Simulation summary

crystal; system; theory; remark; net Ru atom uptake per ALD cycle at 200 °C [atoms/nm²]; net Ru atom uptake per ALD cycle at 300 °C [atoms/nm²]; net Ru atom uptake per ALD cycle at 400 °C [atoms/nm²]
thermal ALD of Ru on Ru(0001) from Ru3(CO)12, then NH3, then H2; doses: 10 Pa for 2 s then 100 Pa for 10 s then 100 Pa for 10 s, with 5 s purges; a mean-field microkinetic model on r2SCAN+rVV10//rev-vdW-DF2 (worse than guessing on published processes); "this model missed its lab check; the model has no sink for the precursor's carbon, so any that stays limits growth; unlimited, CVD-like growth from an endless supply of gas, with solid C favoured"; 86; 22000; 220000